{"compound": "TiSnS3Se", "space_group": "P3m1", "system": "neutral Sn-on-Ti antisite, 24-atom cell, from the pure elements", "method": "PET-OMat-S+D3(BJ) (machine-learned potential)", "formation energy [eV]": 2.80}
{"compound": "chi-WCo3", "system": "(0001) surface plane, 4.1 Å thick film", "method": "DFT (PBE)", "magnetic moment [μB per atom]": 0.48}
{"compound": "zircon-type ScAsO4", "space_group": "I41/amd", "system": "(110) surface plane, 4.8 Å thick film", "method": "DFT-LDA", "theoretical band gap [eV]": 2.98}
{"compound": "Pt2GeSi", "space_group": "Pmc21", "system": "As-for-Ge substitution, 1 out of 8", "method": "PET-OMat-S (machine-learned potential)", "substitution energy [eV]": 0.55}
{"compound": "Ti2Pt2GeSi", "space_group": "R3m", "system": "(11-20) surface plane, 8.3 Å thick film", "method": "r2SCANh", "remark": "doubtful: the step to a band edge, which was taken from another method's bands, may not hold here", "theoretical band gap [eV]": 0.50}
{"compound": "Ba2LaTaO6", "space_group": "C2/m", "method": "HSE06@PBE", "theoretical smallest direct gap [eV]": 5.612}
{"compound": "LuSH", "space_group": "P4/nmm", "system": "neutral S vacancy, 24-atom cell", "method": "r2SCANh", "remark": "doubtful", "net spin moment of the cell [μB]": 0.250, "largest spin moment on one atom [μB]": 0.016}
{"compound": "TaCu", "space_group": "R-3m", "system": "(11-20) surface plane, 8.3 Å thick film", "method": "DFT (PBEsol)", "work function [eV]": 3.81}
{"compound": "VPt2Se6", "space_group": "C2/m", "system": "sheet, 2-layer stack", "method": "PBE+D3(BJ)", "remark": "doubtful: the cells may differ in a second way, such as a distortion that only some of them made, so their differences needn't come from the stated change", "magnetic moment [μB per atom]": 0.11}
{"compound": "PbSbAsO6", "space_group": "P312", "method": "AM05", "hole mass (harmonic mean over directions) [m_e]": 0.675}
{"compound": "Mg3CdF8", "space_group": "P2/m", "system": "neutral F vacancy (site 4 of 4), 24-atom cell", "method": "mBJ", "net spin moment of the cell [μB]": 1, "largest spin moment on one atom [μB]": 0.189}
{"compound": "TiTaNbC3", "space_group": "Imm2", "system": "(010) surface plane, 4.4 Å thick film", "method": "DFT (PBE)", "remark": "doubtful: it includes the strain energy of another functional's geometry", "surface energy [J/m²]": 1.67}
{"compound": "diamond cubic Si", "space_group": "Fd-3m", "system": "(111) surface, 12.6 Å film, hydrogen-capped", "method": "HSE06@PBE", "electron affinity [eV]": 3.51}
{"compound": "Ca8Bi3SbO2", "space_group": "Amm2", "method": "r2SCAN meta-GGA", "theoretical band gap [eV]": 1.23}
{"compound": "Si3C", "space_group": "P3m1", "method": "r2SCAN meta-GGA", "density of states within about 0.4 eV of the Fermi level [states/eV per atom]": 0.161}
{"compound": "Sb2Cl3I3", "space_group": "P31m", "system": "sheet, thickness 1 layer", "method": "PBE0@PBE", "theoretical smallest direct gap [eV]": 4.028}
{"compound": "Pt2STe", "space_group": "R3m", "system": "sheet, 4-layer stack", "method": "PBE+D3(BJ)", "cleavage energy [J/m²]": 0.99}
{"compound": "C", "system": "substitutional N atom in a sheet, 1 out of 32", "method": "DFT (PBEsol)", "lattice constant a [Å]": 2.454, "height between the outermost atoms [Å]": 0.000, "mean distance from the doped site to its 3 nearest neighbours [Å]": 1.404, "change in area per atom [%]": -0.390}
{"compound": "WMo3N4", "space_group": "P-3m1", "system": "vanadium-for-W substitution, 1 out of 4", "method": "DFT (PBEsol)", "substitution energy [eV]": -1.98}
{"compound": "TiMoSi2", "space_group": "Pmm2", "method": "DFT-LDA", "lattice constant a [Å]": 3.080, "lattice constant b [Å]": 3.961, "lattice constant c [Å]": 4.609}
{"compound": "MgCdZn2O4", "space_group": "Pm", "system": "Ga-for-Cd substitution (site 1 of 2), 1 out of 4", "method": "DFT-LDA", "theoretical widest gap near the Fermi level [eV]": 0.832, "theoretical gap between filled and empty levels [eV]": 0.000}
{"compound": "Ga3As2P", "space_group": "I-4m2", "system": "(100) surface, 6.0 Å film", "method": "r2SCAN meta-GGA", "surface energy [J/m²]": 0.82}
{"compound": "O3-type NaCoO2", "system": "(11-20) surface plane, 5.8 Å thick film", "method": "PBE+U", "ionization energy [eV]": 3.54}
{"compound": "berndtite (SnS2)", "space_group": "P-3m1", "system": "Ga-for-Sn substitution, 1 out of 9", "method": "PBE+D3(BJ)", "substitution energy [eV]": 0.78}